First-principles data

At the r2SCAN level, Pt2CoAl4 (space group #123) shows a transverse sound velocity v_t of the polycrystalline aggregate of 2.846 km/s and an elastic Debye temperature θ_D of 385.3 K. According to PET-OMat-S (machine-learned potential), ordered AgAlS0.5Te1.5 (space group #7) (P1 order with 42% unlike pairs) has a transverse sound velocity v_t of the polycrystalline aggregate of 1.833 km/s and an elastic Debye temperature θ_D of 199.6 K. According to PBEsol, ordered ZnS0.75Te0.25 (space group #6) has a transverse sound velocity v_t of the polycrystalline aggregate of 2.521 km/s and an elastic Debye temperature θ_D of 303.1 K. According to PBEsol, LaVO3 (space group Imma) has a transverse sound velocity v_t of the polycrystalline aggregate of 2.529 km/s and an elastic Debye temperature θ_D of 377.3 K. Experimentally, LaVO3 (Pnma) has a Debye temperature of 235 K. According to r2SCAN, KInAs (space group #12) has a transverse sound velocity v_t of the polycrystalline aggregate of 1.684 km/s and an elastic Debye temperature θ_D of 178.2 K. According to SOGGA11, ordered In0.2Al0.8P0.8As0.2 (space group #44) has a transverse sound velocity v_t of the polycrystalline aggregate of 3.268 km/s and an elastic Debye temperature θ_D of 389.2 K. According to MACE-MPA-0 (machine-learned potential), ordered Na0.5Li0.5In0.5Ga0.5S2 (space group #5) has a transverse sound velocity v_t of the polycrystalline aggregate of 2.086 km/s and an elastic Debye temperature θ_D of 241.2 K. According to PBEsol, Ni2Cu2Zn (space group #166) has a transverse sound velocity v_t of the polycrystalline aggregate of 2.662 km/s and an elastic Debye temperature θ_D of 396.6 K. At the EAM (force field) level, FePt3Ni2 (space group #1) (P1 order) shows a transverse sound velocity v_t of the polycrystalline aggregate of 1.739 km/s and an elastic Debye temperature θ_D of 250.9 K. According to PBEsol, PtZn (space group #59) has a transverse sound velocity v_t of the polycrystalline aggregate of 1.828 km/s and an elastic Debye temperature θ_D of 253.1 K. At the MACE-MPA-0 (machine-learned potential) level, BaRhBiO6 (space group #163) shows a transverse sound velocity v_t of the polycrystalline aggregate of 1.850 km/s and an elastic Debye temperature θ_D of 240.3 K. According to PBEsol, Na2PbI4 (space group Imma) has a transverse sound velocity v_t of the polycrystalline aggregate of 1.407 km/s and an elastic Debye temperature θ_D of 139.9 K.